compound, space group, system, functional, result
orthorhombic Al3PAs2, Imm2, -, DFT (r2SCAN), ΔEf -0.67 eV/atom
rhombohedral Ga3GdO6, R3, uniaxial strain ∥ [0001]: +1.2%, PBEsol+SOC, magnetization M 0.70 μB/atom
tetragonal ZnMnLa6N2, I4/mmm, (110)-plane biaxial strain: -1.2%, DFT-PBEsol, lattice constant a 5.349 Å; c-axis lattice parameter 15.98 Å; crystal density 7.134 g/cc; mean NN distance 2.576 Å; shortest center-to-vertex distance in the Zn coordination polyhedron 3.136 Å; distance from zinc to the furthest atom in its first coordination sphere 3.136 Å
tetragonal InRu3V2, P4/mmm, -, DFT (r2SCAN), product of resistivity and electron mean free path along the c direction 32.52 10⁻¹⁶ Ω m²